First-principles data

Q: What does r²SCAN give for a Si vacancy with added 2 H near the interface of SiO2 on 4H-SiC(11-20) (2.3 Å into the 4H-SiC from interface 1) (remark: one site in one model; the defect moves or rebonds away from this site; a broken-symmetry spin state; not checked against measurements)?
A: The binding energy (positive if bound) relative to 2 separate atoms of interstitial H 6.8 Å into the 4H-SiC (Fermi level at the VBM of 4H-SiC) is 2.57 eV.